Simulation summary

AuAgF₆ (P312, No. 149) | DFT (PBEsol) | G_Hill 13.46 GPa | isotropic Young's modulus in the Voigt–Reuss–Hill (VRH) scheme 36.28 GPa | single-crystal elastic constant C11 46.83 GPa | single-crystal elastic constant C12 27.43 GPa | single-crystal elastic constant C13 39.80 GPa
SrCuAgGeS3Se (P1) | HISS (remark: doubtful: this method may have relaxed the cell to another structure than the given one) | volume per atom 22.3 A^3/atom
VRuSi (I4mm, No. 107), lattice fixed to that of MoRuSi | DFT (PBEsol) | bulk resistivity × MFP, basal plane 13.61 10⁻¹⁶ Ω m² | product of resistivity and electron mean free path along the c direction 8.057 10⁻¹⁶ Ω m²
ZrTiNi₂Ge₄ (P4mm, No. 99), at 5 GPa | MACE-MPA-0 (machine-learned potential) | volume per atom 15.0 A^3/atom
SrSc2S4 (I422) | r2SCAN meta-GGA | orientationally averaged effective hole mass (harmonic average) 1.174 m_0
LiMgGaO3 (Imm2) | r2SCAN+rVV10 (remark: doubtful: it includes the strain energy of another functional's geometry) | formation energy -2.52 eV per atom
PdPtSe2 (Pmmm), on the lattice of PdPtS2 | r2SCAN meta-GGA | average nearest-neighbor distance 2.325 Å | average distance from the Se site to its 4 nearest neighbors 2.327 Å
Zr₄B₂TeSe (P6̄m2, No. 187) | MACE-MPA-0 (machine-learned potential) | volume per atom 18.4 A^3/atom
Sc₂RuNi (P4/mmm, No. 123) | r2SCAN meta-GGA | mean density of states in a window of roughly ±0.2 eV centred on EF 0.367 states/eV per atom | mean carrier speed at the Fermi energy 4.651 10⁵ m/s | G_Hill 64.89 GPa | isotropic Young's modulus in the Voigt–Reuss–Hill (VRH) scheme 167.6 GPa | single-crystal elastic constant C11 250.5 GPa | single-crystal elastic constant C12 78.14 GPa
Pb₃W₂N₆ (I4/mmm, No. 139) | HSE06 hybrid DFT | volume per atom 15.5 A^3/atom
In₅BiS₂Se₂Te₅ (Cm, No. 8) | r2SCAN+D3(BJ) | orientationally averaged effective hole mass (harmonic average) 0.429 m_0 | mixing energy relative to Bi₆S₂Se₂Te₅ and In₆S₂Se₂Te₅ in the C2/m structure -4.854 meV per atom
CdPb3S3Se (Pmmm) | DFT (PBEsol) | bulk elastic modulus 62 GPa
Cd2Pb2SSe2Te (Amm2) | PET-OMat-S (machine-learned potential) | lowest zone-center optical phonon frequency (negative if imaginary) 15.02 cm-1
ScVN2 (R-3m), on the lattice of ScTiN2 | PBEsol+DMFT | long-time d-shell moment in the paramagnet (maximum over sites) 0.662 μB | largest instantaneous d-shell moment m_inst 1.843 μB | mass enhancement m*/m 1.791
CoCuAl (I4mm, No. 107) | PET-OMat-S (machine-learned potential) | bulk elastic modulus 152 GPa
wakefieldite (yttrium vanadate), (001) biaxial strain, ε = -4.5% | TM | E(ε) − E(0) 49.83 meV per atom | average in-plane stress (tensile positive) -13.99 GPa